First-principles data

crystal; system; functional; remark; thermodynamically stable charge state for EF at the Si0.75Ge0.25 valence band maximum [e]; most stable defect charge when the Fermi energy is at the bottom of the Si0.75Ge0.25 conduction band [e]
Si vacancy near the SiO2/Si0.75Ge0.25(110) interface (Si0.75Ge0.25 strained to Si); distance from interface 1 into Si0.75Ge0.25 = 8.7 Å, 4 bonds to Si; r2SCAN; "one site in one model; shallow levels aren't counted; a nearby site is lower; a lower state of another sort isn't counted"; 0.00; -2